| Crystal | Space group | Theory | Absorption of a small sphere in water (400 to 700 nm) [μm²/μm³] | Absorption of a small sphere in water (700 to 1350 nm) [μm²/μm³] |
|---|---|---|---|---|
| LaZn2Ge | P4/mmm | DFT-r2SCAN | 18 | 3.3 |
| orthorhombic Rh14Sr5B10 | Fmmm | DFT-r2SCAN | 17 | 6.1 |
| hexagonal AlPtTh | P-62m | DFT-r2SCAN | 15 | 3.9 |
| tetragonal SnZn2PtRh4 | P4/mmm | DFT-r2SCAN | 14 | 3.6 |
| tetragonal SnCu5Ge | P4/mmm | DFT-r2SCAN | 23 | 3.5 |
| tetragonal PtPd3Sr2As4 | P-4m2 | DFT-r2SCAN | 31 | 5.3 |
| tetragonal Al2Pd9Ta | P4/mmm | DFT-r2SCAN | 11 | 2.7 |
| orthorhombic Zn5AuPd6 | Immm | DFT-r2SCAN | 22 | 5.2 |
| tetragonal InCo4Ti3 | P4/mmm | DFT-r2SCAN | 8.3 | 3.3 |
| tetragonal Ga4Zn3Ca2Si | P-4m2 | DFT-r2SCAN | 10 | 5.3 |
| YRh2Zn | P4/mmm | DFT-r2SCAN | 13 | 5.2 |
| tetragonal Nb2Ba3O7 | I4/mmm | DFT-r2SCAN | 4.3 | 40 |
| rhombohedral ZrScN2 | R-3m | DFT-r2SCAN | 41 | 4.1 |
| PtCuZn | P3m1 | DFT-r2SCAN | 20 | 5.7 |
| tetragonal AgMg6Sc | P4/mmm | DFT-r2SCAN | 14 | 3.4 |
| orthorhombic Cr2MoB4 | Immm | DFT-r2SCAN | 14 | 3.6 |
| LaNi3Ge2 | P63/mmc | DFT-r2SCAN | 21 | 7.3 |
| orthorhombic Ni2ZrSc3 | Pmc2_1 | DFT-r2SCAN | 14 | 5.9 |
| cubic ZnRuY2 | Fm-3m | DFT-r2SCAN | 18 | 8.5 |
| orthorhombic Zn5Pt4Ca2 | Fmmm | DFT-r2SCAN | 22 | 4.1 |
| CaZr4S8 | R-3m | DFT-r2SCAN | 7.6 | 13 |
| LaRuP | P213 | DFT-r2SCAN | 16 | 3.3 |
| orthorhombic Sn7Ru2Y3 | Cmmm | DFT-r2SCAN | 14 | 6.1 |
| hexagonal Ti2Hf3Sb3 | P6_3/mcm | DFT-r2SCAN | 14 | 5.5 |
| orthorhombic Al4CuMg | Cmcm | DFT-r2SCAN | 6.7 | 2.3 |
| orthorhombic IrLaSb2 | Cmmm | r2SCAN+rVV10 | 11 | 4.1 |
| Sr2IrAgN | P4/mmm | DFT-r2SCAN | 24 | 5.9 |
| tetragonal PtNiCaSi2 | I-4m2 | DFT-r2SCAN | 25 | 6.0 |
| tetragonal Ga7ZnCa2 | P-4m2 | DFT-r2SCAN | 9.3 | 5.3 |
| Pt5Zn4Al | P4/mmm | DFT-r2SCAN | 20 | 5.5 |
| tetragonal Al8Au4BaSi | I4/mmm | DFT-r2SCAN | 17 | 7.7 |
| tetragonal Ru5CrSc2B2 | P4/mbm | DFT-r2SCAN | 11 | 3.3 |